Calculated properties

NiAs-type BeTe in P6₃/mmc, #194; r²SCAN; enthalpy of formation: 0.09 eV/atom
VO₂ in I4/m, #87; r²SCAN; enthalpy of formation: -2.57 eV/atom; vs experiment: V2O4 (α, P21/c): formation enthalpy = -341.1 kcal/mol (298 K)
Ta₄Ti₄SrBa₃Na₄O₂₄ in R3m, #160; r2SCAN+rVV10; enthalpy of formation: -3.19 eV/atom
Bi₂O₃ in Pbca, #61; r2SCAN+rVV10; enthalpy of formation: -1.32 eV/atom; vs experiment: Bi2O3 (P21/c): formation enthalpy = -573.9 kJ/mol
TaHgHS₂ in P6̄m2, #187; r2SCAN+rVV10; enthalpy of formation: -0.79 eV/atom
TiZr in P6̄m2, #187; r²SCAN; enthalpy of formation: 0.10 eV/atom
CdTm₂O₂Cl₄ in P4̄m2, #115; r2SCAN+D4; enthalpy of formation: -2.77 eV/atom
SnHg₃ in Pm3̄m, #221; r2SCAN+rVV10; enthalpy of formation: 0.11 eV/atom